Simulation summary

Crystal	Symmetry	System	Theory	Remark	r_min(Mg–O), charge state q = +2 [Å]	r_min(Mg–O), charge state q = +1 [Å]
rhombohedral BaTiO3	No. 160	Mg in an interstitial position	hybrid DFT (HSE06)	this charge state isn't settled	1.93	1.93